Calculations on Au7Zn in Fm-3m with PBEsol (remark: without LO-TO splitting) yield a highest Γ-point phonon frequency of 164 cm-1.

Calculations on KLi2SbSe3S in Cm, no. 8 with PET-MAD-S 1.6 (machine-learned potential) yield an E_form of -0.98 eV/atom.

With PBEsol, we obtain for AcKSe2 in R-3m, no. 166 (under biaxial strain of -3% in the (0001) plane) (remark: without LO-TO splitting) a highest Γ-point phonon frequency of 155 cm-1.

With HSE06, we obtain for BSi2As in I-42d, no. 122 (under biaxial strain of +0.5% in the (100) plane) a computed energy band gap of 0.61 eV.